* hydrogen-terminated germanium (111) with one Ge-H bond per top-layer atom, etch step (*Ge)SiH3 → *GeH + SiH2(g) (SiH2 leaving), 1.25 nm² cell: HSE06-D3(BJ)//r2SCAN+rVV10 with a CCSD(T) cluster correction (remark: r2SCAN+rVV10 missed its lab check on barriers; a lower path may exist; no saddle was found) activation barrier 2.96 eV